Calculated properties

| compound | space group | system | functional | result |
|---|---|---|---|---|
| Sc₂GaN₃ | I4/mmm, No. 139 | at p = 9 GPa | HSE06 | volume 10.4 Å³ per atom |
| BaGeAs | P-6m2 | - | HSE06 | calculated band gap 0.00 eV |